Task: estimate the r2SCAN meta-GGA result for Ta2Nb5V (I4/mmm).
Answer: states at the Fermi level per eV per atom of its element (Ta 5d) 1.09, states at the Fermi level per eV per atom of its element (Nb 4d) 1.03 and states at the Fermi level per eV per atom of its element (V 3d) 1.14

Q: What does r2SCAN meta-GGA give for Heusler Fe2VGe?
A: The states at the Fermi level per eV per atom of its element (Fe 3d) is 0.40, the states at the Fermi level per eV per atom of its element (V 3d) is 0.35, the states at the Fermi level per eV per atom of its element (Ge 4s) is 0.008 and the states at the Fermi level per eV per atom of its element (Ge 4p) is 0.10.

Task: estimate the r2SCAN meta-GGA result for NiAuZn (Cm).
Answer: states at Fermi level with spin-orbit coupling 0.40 per eV per atom

Q: What does r2SCAN meta-GGA give for Sr2PtHfO6 (C2/m)?
A: The mean electron mass is 0.55 m_e.

Q: What does r²SCAN+rVV10 give for phosphorus (Pm)?
A: The electrons per atom (filled shells, P 3p) is 3.3 and the band centre from the valence band top (filled shells, P 3p) is -4.24 eV.

Task: estimate the r2SCAN meta-GGA result for Sc2IrSi (Amm2).
Answer: states at the Fermi level per eV per atom of its element (Sc 3d) 0.59, states at the Fermi level per eV per atom of its element (Ir 5d) 0.37 and states at the Fermi level per eV per atom of its element (Si 3p) 0.43

Q: What does r2SCAN meta-GGA give for ScIrIn5 (P4/mmm)?
A: The mean Bader charge (Sc) is 1.40 e, the mean Bader charge (Ir) is -1.36 e and the mean Bader charge (In) is -0.01 e.

Q: What does r²SCAN+rVV10 give for Na2MgSnSe4 (C2)?
A: The electron mass (at 12° from the normal to the ab plane) is 0.37 m_e, the electron mass (along b) is 0.49 m_e and the electron mass (at 12° from a) is 0.51 m_e.

Task: estimate the r2SCAN meta-GGA result for Hf2Zr6Fe (P-62m).
Answer: resistivity times mean free path along worst axis 48.3 ×10⁻¹⁶ Ω m²

Task: estimate the r²SCAN+rVV10 result for Cs4InCl5 (I4).
Answer: distance to the next valence band 1.62 eV

Task: estimate the r2SCAN meta-GGA result for Zr6RuO (P-1).
Answer: quadrupole coupling size (O) 1.03 MHz and highest NQR line (O) 0.280 MHz

Q: What does r2SCAN meta-GGA give for DyMn6Ge6 (P6/mmm)?
A: The nearest neighbours (Mn–Ge) is 2.52 Å, the nearest neighbours (Ge–Ge) is 2.53 Å and the nearest neighbours (Dy–Ge) is 2.80 Å.